Calculated properties

## bulk ZnCl2 (Pna21), etch reaction ZnCl2(s) + HCOOH(g) → ZnCl(HCOO)(g) + HCl(g)
RPBE//r²SCAN+rVV10 results
remark: only r2SCAN+rVV10 has a lab check's verdict
overall reaction energy per atom removed: 1.01 eV

## gaseous BH3(NCMe)⁻, doublet, anion of: (acetonitrile)trihydridoboron
ωB97X-D3(BJ) results
B-H distance (center to ligand): 1.232 Å
B-N distance: 1.561 Å
smallest H-B-H angle: 109 degrees
largest H-B-H angle: 110 degrees
smallest H-B-N angle: 108 degrees
largest H-B-N angle: 110 degrees

## Gd+Ta co-substituted Hf0.5Zr0.5O2 with the tetragonal P42/nmc structure (cation-site fractions: 6.25% Gd, 6.25% Ta), zero stress, one Hf14Zr14Gd2Ta2O64 special quasirandom structure (SQS)
r²SCAN+rVV10 results
remark: this method missed its lab check; linear only in small fields
mean static permittivity (at fixed strain): 52.6
lowest principal static permittivity (at fixed strain): 20.2
middle principal static permittivity (at fixed strain): 63.8
highest principal static permittivity (at fixed strain): 73.8

## amorphous Al2O3 with 7.2×10¹⁴ OH/cm², MoO2Cl2 adsorbed on a full inhibitor layer of butylphosphonic acid (bound by BuPO3H2 + OH* → PC4H10O3* + H2O; 5.4 per nm²), less one molecule per cell,, 1.11 nm² surface unit cell
r²SCAN+rVV10 results
remark: one patch of a glass that a learned potential made; the reference layer relaxed to a lower form; the slab has a lower form
shortest distance from the molecule's Cl to an inhibitor's H: 2.07 Å
shortest distance from the molecule's Mo to an inhibitor's O: 2.06 Å
height of the precursor's Mo above the undisturbed layer's top heavy atom: -2.8 Å
net Bader charge of the adsorbed molecule: -0.16 e